Simulation summary

low-density a-InGaZnO4 (ρ = 5.24 g/cm³), O atom (bonded to 1 In and 2 Zn; to 2 In and 1 Zn without the defect; 2.63 Å from the defect) at an O vacancy holding one H (charge +1; as H on metal; the missing O was bonded to 1 In, 1 Ga and 1 Zn; nearest metals In at 2.1 Å, Zn at 2.4 Å, Ga at 3.3 Å, In at 3.5 Å and Zn at 3.7 Å) / LAK on r²SCAN geometries (remark: such values missed their lab check; a learned potential made the glass; includes a lasting rearrangement of the glass; the sign means little, as η is near 1) / quadrupole coupling C_Q of ¹⁷O -3.96 MHz